When Co2OTe [P3m1] (+1.2% uniaxial strain along [11-20]) is calculated with PET-OMat-S (machine-learned potential) (remark: doubtful: it relaxed to a cell whose proportions differ from the given one's by over 8%), the energy difference ΔE with respect to the unstrained lattice is 0.318 meV atom⁻¹ and the uniaxial stress (tension positive) is 0.702 GPa.
When Sr2TiRuO6 [P4/mmm] (at 1.5 GPa) is calculated with r2SCAN, the ΔV/V0 is -0.765 %.
When half-Heusler ScNiSb is calculated with PBE (remark: without LO-TO splitting), the highest-frequency Γ mode without LO–TO splitting is 234 1/cm.
When W2MoSi6 [C222] (-1.5% uniaxial strain along [001]) is calculated with PBEsol, the maximum first-shell Si–neighbour separation r_max is 2.688 Å and the mean ε_trans is 0.420 %.
We ran PBE on ZrTiN2 [P4/mmm] (+1.2% biaxial strain in the (001) plane) and found that its a-axis lattice constant is 3.189 Å, its c-axis lattice parameter is 4.407 Å, its theoretical density is 6.193 g cm⁻³, its ⟨dNN⟩ is 2.204 Å, its shortest Ti–neighbor distance in the first coordination shell is 2.204 Å and its maximum first-shell Ti–neighbour separation r_max is 2.255 Å.
We ran PBE on BaCaTi2O6 [P4/mmm] (-1.6% biaxial strain in the (110) plane) and found that its out-of-plane strain normal to (110) is 0.989 %.
We ran PBEsol on SrGe2O5 [P-1] and found that its electron band mass is 0.33 m_e.
We ran PBE on MgCd2S3 [Pmn21] (remark: doubtful: it includes the strain energy of another functional's geometry) and found that its E_form is -0.91 eV per atom.
When Sc2InGaN4 [P3m1] (P3m1 order with 10% unlike pairs) is calculated with PET-OMat-S (machine-learned potential), the volume is 14.3 Å³/atom.
We ran HSE06@PBE on CsAgFCl [P4/mmm] and found that its computed direct gap Eg,dir is 2.799 eV.
When HfZr2TiO8 [P-42m] is calculated with PET-OMAD-S (machine-learned potential), the volume is 10.7 Å³/atom.
When GaAlN2 [P3m1] (+2% biaxial strain in the (0001) plane, other dimensions held) is calculated with GLLB-SC, the computed VBM–CBM gap is 4.15 eV.
When SnAu [P63mc] (on the lattice of SnGe) is calculated with WC (remark: doubtful), the electronic DOS g(EF) is 0.591 states/eV per atom and the Fermi-surface average of vF is 6.950 10⁵ m/s.
When Nb2GeSn [P3m1] is calculated with PET-OMat-S (machine-learned potential), the volume is 21.0 Å³/atom.
When Ga2AlP3 [P63mc] is calculated with GFN1-xTB (tight binding), the volume is 22.1 Å³/atom.
When Mg3FeF8 [Cmmm] (+5.4% shear strain between [010] and [100]) is calculated with PBEsol, the magnetization M is 0.33 μB/atom.